DFT results

| crystal | space group | case | measured | functional | remark | me* [m_e] |
|---|---|---|---|---|---|---|
| InAl4P3As2 | R3m | +0.8% biaxial strain in the (0001) plane | - | GGA-PBE | - | 0.35 |
| Sr3ZrTi2O9 | P-3m1 | +1.5% uniaxial strain along [0001] | - | LDA | - | 0.55 |
| 4H-CdTe | - | - | CdTe (F-43m): electron mass = 0.096 m_e (298 K, density-of-states) | revPBE+D3 | - | 0.07 |
| AlBN2 | P3m1 | -2% biaxial strain in the (0001) plane | - | GGA-PBE | - | 0.50 |
| PbCdTe2 | P3m1 | - | - | GGA-PBEsol | - | 0.30 |
| brownmillerite Sr2In2O5 | - | +1.6% uniaxial strain along [100], other dimensions held | - | GGA-PBEsol | - | 0.29 |
| ordered Ge0.75Si0.25O2 | C2 | - | - | LDA | - | 0.51 |
| B1 RbI | - | at 1.5 GPa | RbI (Fm-3m) at ambient pressure: electron mass = 0.72 m_e (polaron mass, low temperature, cyclotron resonance) | r²SCAN | - | 0.33 |
| GeSi2O6 | C2 | - | - | RPBE | - | 0.55 |
| anti-Ruddlesden–Popper Ca4As2O | I4/mmm | +1% uniaxial strain along [001] | - | GGA-PBE | - | 0.27 |
| Li2VNbO6 | P4/m | on the lattice of Li2TaNbO6 | - | GGA-PBEsol | doubtful | 0.46 |
| BiSb3Se6 | - | isolated sheet | - | GLLB-SC | - | 0.14 |
| anhydrite II (CaSO4) | - | +0.5% biaxial strain in the (100) plane | - | GGA-PBEsol | - | 0.52 |
| alpha-V2O5 | - | - | - | GGA-PBEsol | - | 2.53 |
| PbSi5N8 | R-3m | - | - | GGA-PBE | - | 0.30 |
| Hf2ZrTiS8 | P2/m | - | - | PBE+D3(BJ) | doubtful | 0.58 |
| In2Al5PAs6 | Cm | +1.8% shear strain between [100] and [010] | - | r²SCAN | doubtful | 0.34 |
| Na2CoSnO4 | C2/m | -1% biaxial strain in the (001) plane | - | r²SCAN | - | 0.63 |
| 2H-SiC | P63mc | +1.5% shear strain between [1-100] and [0001] | unstrained SiC (alpha, wurtzite, P63mc): electron mass = 0.6 m_e (300 K) | BLYP | - | 0.39 |
| AgPbLaTeO6 | F-43m | - | - | GGA-PBE | doubtful: the gap is so narrow that the bands may be inverted | 0.43 |
| Hf2SnSiO8 | I-4m2 | - | - | r²SCAN | - | 0.58 |
| YScGaN3 | I4mm | - | - | r²SCAN+rVV10 | - | 0.21 |
| YInN2 | R-3m | - | - | revTPSS | - | 0.16 |
| ordered MgS0.8Se0.2 | R3m | - | - | vdW-DF-cx | - | 0.24 |